Simulation summary

Within WC, MoPt2-type Pt₂W (remark: doubtful: it includes the strain energy of another functional's geometry) is found to have a formation energy of -0.36 eV per atom.
hexagonal TaLiO₂ (P6₃/mmc) was studied in MACE-MPA-0 (machine-learned potential), where its bulk modulus equals 172 GPa.
Within DFT (PBEsol), tetragonal Ag₅Pt (P4/mmm) is found to have a density of states within about 0.4 eV of the Fermi level of 0.360 states/eV per atom.
TaNbN2 (Pbcm) (2 + 2 superlattice) was studied in DFT (PBEsol), where its bulk modulus equals 352 GPa.
monoclinic HfSc₃ (P2₁/m) was studied in DFT (LDA) (remark: doubtful: it includes the strain energy of another functional's geometry), where its formation energy equals 0.06 eV per atom.
ZrTiTe4 (P2/m) was studied in r²SCAN-L, where its density of states within about 0.4 eV of the Fermi level equals 0.433 states/eV per atom.
Within DFT (LDA), orthorhombic GaAlS₂Te (Imm2) (1 + 1 superlattice) is found to have a median energy of the optical transitions of 5.109 eV.
Within DFT (PBEsol), cubic W₃Ge (Pm-3n) is found to have a formation energy of 0.12 eV per atom.
rhombohedral Ga₂ZnCuZr₂Hf₂ (R-3m) (2 + 2 superlattice) was studied in DFT (PBEsol), where its formation energy equals -0.34 eV per atom.
cubic Co₄AlNb (F-43m) (1 + 1 superlattice) was studied in PBEsol+DMFT, where its largest lasting moment of a d shell in the paramagnet equals 0.236 μB, its largest instantaneous moment of a d shell equals 1.742 μB and its mass enhancement of the quasiparticles equals 1.442.
Within mBEEF, orthorhombic CuIrAgNb (Pmmm) is found to have a density of states within about 0.4 eV of the Fermi level of 0.759 states/eV per atom.
Within PET-OMat-S (machine-learned potential), cubic PbCoMnZr (F-43m) (remark: not the ground state) is found to have a volume of 16.1 Å³ per atom.
Within PET-OMat-S (machine-learned potential), FeCoRuGe (R-3m) (2 + 2 superlattice) is found to have a shear modulus (Hill average) of 69.07 GPa, a Young's modulus (Hill average) of 185.4 GPa, a Poisson's ratio (Hill average) of 0.342, a longitudinal speed of sound in a polycrystal of 5.537 km/s, a transverse speed of sound in a polycrystal of 2.711 km/s and an elastic Debye temperature of 388.1 K.
orthorhombic CuAlPd₂ (Pmma) (2 + 2 superlattice) was studied in DFT (r2SCAN), where its density equals 9.249 g/cm³, its mean distance to the nearest neighbour equals 2.572 Å, its lattice constant a equals 4.043 Å, its lattice constant b equals 3.372 Å, its lattice constant c equals 7.990 Å and its mean distance from Cu to its 8 nearest neighbours equals 2.635 Å.
Within DFT (PBEsol), tetragonal Sn₄Ag₂ZrHf (P4mm) is found to have a formation energy of -0.33 eV per atom.
Within mBEEF, triclinic In₂H₂SeS (P-1) (2 + 2 superlattice) is found to have an electron effective mass of 0.32 electron masses.
monoclinic Sn₃In₂Sr₂ (C2/m) was studied in DFT (r2SCAN), where its volume equals 30.4 Å³ per atom.
Within EAM (force field), monoclinic Al₄Pt₃Ni₃Co₂ (Pc) (2 + 2 superlattice) (remark: doubtful: it relaxed to a cell whose proportions differ from the given one's by over 8%) is found to have a bulk modulus of 152 GPa.
orthorhombic CuMoNbTi (Pmmm) (1 + 1 superlattice) was studied in PET-OMat-S (machine-learned potential), where its shear modulus (Hill average) equals 57.19 GPa, its Young's modulus (Hill average) equals 153.3 GPa, its Poisson's ratio (Hill average) equals 0.341, its longitudinal speed of sound in a polycrystal equals 5.452 km/s, its transverse speed of sound in a polycrystal equals 2.681 km/s and its elastic Debye temperature equals 358.2 K.
rock-salt hafnium(III) nitride was studied in RPA@r²SCAN, where its formation energy equals -1.77 eV per atom. As measured, it has a formation enthalpy of -88.2 kcal/mol (B1, 298 K).
Within PET-OMAD-S (machine-learned potential), rhombohedral BiHgAs (R3m) is found to have an elastic constant C44 of 10.72 GPa, a highest zone-centre vibration of the computed cell of 157.6 cm⁻¹, a Poisson's ratio (Hill average) of 0.326, a longitudinal speed of sound in a polycrystal of 1.962 km/s, a transverse speed of sound in a polycrystal of 0.996 km/s and an elastic Debye temperature of 110.4 K.
tetragonal Ir₂FeMo (P4/mmm) was studied in hybrid DFT (HSE06), where its density of states within about 0.4 eV of the Fermi level equals 0.451 states/eV per atom.
Within DFT (PBEsol), SrEu2Bi2 (P-3m1) is found to have a formation energy of -0.86 eV per atom.
hexagonal GaMgTi (P6₃/mmc) was studied in HSEsol, where its theoretical band gap equals 0.00 eV.